{"formula": "Cd2Hg4SOTe4", "sg": "C2, monoclinic", "xc": "r²SCAN", "E_f [eV/atom]": -0.33}